{"formula": "NaLi7O4", "sg": "Imm2", "xc": "r2SCAN", "remark": "doubtful: the cell and its end members may not have kept one structure", "mixing energy relative to Li2O and Na2O in the P42/mnm structure [meV per atom]": 29.70}
{"formula": "NaLiO", "sg": "#65", "xc": "HISS", "remark": "doubtful: the cell and its end members may not have kept one structure", "mixing energy relative to Li2O and Na2O in the P42/mnm structure [meV per atom]": 36.06}